Computed values

crystal, symmetry, case, theory, remark, result
(100) Cd₃SnSe₄ surface, I4̄2m, 12.5 Å film, AM05, -, calculated smallest direct gap 0.574 eV
Ag5Al4, I4/mmm, "neutral C interstitial, 27-atom cell", GGA-PBEsol, -, density of states within about 0.4 eV of the Fermi level 0.322 states/eV per atom
TiGaF5, C2/c, "neutral F vacancy (site 3 of 3), 28-atom cell", DD-PBE0, -, calculated widest gap near the Fermi level 1.970 eV; calculated gap between filled and empty levels 1.573 eV; net spin moment of the cell 1 μB; largest spin moment on one atom 0.604 μB
sulphotsumoite (Bi₃Te₂S), -, "Cd dopant on a Bi site (next to 3 Bi), 1 in 18", HSE06+D3(BJ), doubtful: it includes the strain energy of another functional's geometry, substitution energy 0.89 eV
(001) KGaSe₂ surface, C2/c, 21.4 Å film, GGA-PBEsol, -, electron affinity 2.94 eV
BaMgPdAl, R3m, "Pb dopant on an Al site, 1 in 8", HSE, doubtful: it includes the strain energy of another functional's geometry, substitution energy -0.14 eV
Pd8Ag5Au, C2/m, -, PET-OMAD-S (machine-learned potential), -, bulk modulus 154 GPa
Mg3Zn5S5Se3, Pm, "As substituting for Se (site 3 of 3), 1 in 6", r2SCAN+rVV10, "doubtful: the moment doesn't fit the electron count, so bands are partly filled on this k-mesh", net spin moment of the cell 0.778 μB; largest spin moment on one atom 0.236 μB
Co₇Pt, Fm3̄m, -, PET-OMat-S (machine-learned potential), -, energy of mixing from Co and Pt in the Fm-3m structure -19.36 meV/atom; Poisson's ratio (Hill average) 0.270; longitudinal speed of sound in a polycrystal 5.244 km/s; transverse speed of sound in a polycrystal 2.944 km/s; elastic Debye temperature 430.7 K
PbFCl-type EuOCl, P4/nmm, -, r²SCAN, -, density of states within about 0.4 eV of the Fermi level 0.590 states/eV per atom; spin polarisation near the Fermi level 99.81 %; largest spin moment on one atom 6.078 μB
Y₃Zn, P4/mmm, "Cu dopant on a Zn site, 1 in 8", r²SCAN, -, lattice constant a 3.568 Å; lattice constant c 8.832 Å; mean distance from the doped site to its 8 nearest neighbours 3.039 Å; change in volume per atom -0.543 %
TiTaC, P3m1, "neutral C-site vacancy, 27-atom cell", r²SCAN, -, mean outward shift of the defect site's first shell of neighbours 0.074 Å; largest shift of a host atom 0.102 Å
CaPb₄TeSe₄, I4/m, -, r²SCAN, doubtful, hole mass (harmonic mean over directions) 0.263 m_e
NaMgCuF₆, P312, -, r²SCAN, -, volume 12.2 Å³ per atom
(112̄0) Sn₂Ge₃SeTe₄ surface, R3m, 8.7 Å film, DFT-LDA, -, electron affinity 4.28 eV
Sr₂RuH₆, Fm3̄m, -, PBEsol+DMFT, -, calculated band gap 2.12 eV
NbCrN, P4/nmm, "neutral N vacancy, 24-atom cell", HSE12s, -, density of states within about 0.4 eV of the Fermi level 0.329 states/eV per atom
(100) beta-RbCrCl₃ surface, C2/m, 12.0 Å film, AM05, not the ground state, largest spin moment on one atom 3.842 μB
CdZnIn4O8, C2/m, "neutral In vacancy (6-fold site), 28-atom cell, from the pure elements", r2SCAN+rVV10, -, formation energy 9.29 eV
(100) BaCaTe₄ surface, P4/nbm, 6.9 Å film, HSE, -, ionization potential 5.55 eV
MgTi2Ga2, P4/mbm, -, HSE, -, density of states within about 0.2 eV of the Fermi level 0.308 states/eV per atom
ScRhGe, Pnma, "Y substituting for Sc, 1 in 8", HSE, -, density of states within about 0.4 eV of the Fermi level 0.260 states/eV per atom
CaRuFeSi₂, I4̄m2, "neutral Si-site vacancy, 25-atom cell, from the pure elements", r2SCAN+rVV10, doubtful: it includes the strain energy of another functional's geometry, formation energy 2.26 eV
U2N3, P-3m1, "(0001) surface, 17.0 Å film", PBEsol+SOC, -, surface energy 1.31 J/m²